Formula & Symmetry & System & Method & Result \\
\hline
CuSiF6·4H2O & P21/c & (111) surface, ending in F over 2 H & r²SCAN+rVV10 & site-projected magnetic moment of the outermost Cu atoms 0.74 μB \\
TiCl3 & C2/c & (001) surface, ending in 3 Cl over 2 Ti, pattern: 2 of 2 that end so & r²SCAN+U+rVV10 & site-projected magnetic moment of the outermost Ti atoms 0.82 μB \\
hexagonal Fe3Ge(10-10) surface & - & FeGe termination above 2 Fe & r2SCAN meta-GGA & site-projected magnetic moment of the outermost Fe atoms 2.86 μB \\
NiAs-type iron monoantimonide(10-10) surface & P63/mmc, #194 & Sb termination above 2 Fe & r2SCAN meta-GGA & site-projected magnetic moment of the outermost Fe atoms 2.73 μB \\
UCo2P2 & P4/nmm & (001) surface, ending in half a plane of P over Co & r2SCAN meta-GGA & site-projected magnetic moment of the outermost U atoms 1.67 μB; site-projected magnetic moment of the outermost Co atoms 0.09 μB \\
Cu2FeGeS4(001) surface & I-42m, #121 & half a layer of Cu termination above 2 S & r2SCAN meta-GGA & site-projected magnetic moment of the outermost Fe atoms 3.25 μB \\
LaNiB3O7(110) surface & Cmme, #67 & half a layer of BO termination above O & r²SCAN+U & site-projected magnetic moment of the outermost Ni atoms 1.69 μB \\
osmium tetrabromide(011) surface & Pbca, #61 & Br (out of OsBr3) termination above Br (out of OsBr3), OsBr2 (out of OsBr3), Br, OsBr2 (out of OsBr3) and Br & r²SCAN+rVV10 & site-projected magnetic moment of the outermost Os atoms 1.11 μB \\